Computed values

## polar Pca2₁ phase of ZrO2 with 12.5 cat.% Ce, clamped to the polar phase's (111) plane at -2% biaxial strain, in its own lowest orientation, one quasi-random Zr28Ce4O64 cell
r2SCAN+rVV10 results
effective number of nearest neighbors of Ce: 6.8
average bond length of Ce: 2.263 angstrom
effective number of nearest neighbors of Zr: 6.7
average bond length of Zr: 2.137 angstrom
effective number of nearest neighbors of O: 3.4
average bond length of O: 2.147 angstrom

## non-polar Pbcn phase of HfO2 with 12.5% of the cations replaced by Ce, clamped to the polar phase's (111) plane at +2% biaxial strain, in its own lowest orientation, one quasi-random Hf28Ce4O64 cell
r2SCAN+rVV10 results
effective number of nearest neighbors of Ce: 6.3
average bond length of Ce: 2.277 angstrom
effective number of nearest neighbors of Hf: 5.9
average bond length of Hf: 2.098 angstrom
effective number of nearest neighbors of O: 2.9
average bond length of O: 2.113 angstrom